DFT results

Pb<sub>4</sub>SnGe (space group P4/mmm, No. 123) by DFT-PBEsol → density of states within about 0.4 eV of the Fermi energy 0.436 states/eV per atom
Hf<sub>4</sub>C<sub>3</sub>N (space group Pm-3m, No. 221), neutral nitrogen on the carbon site, 32-atom supercell by DFT-PBE → density of states within about 0.4 eV of the Fermi energy 0.188 states/eV per atom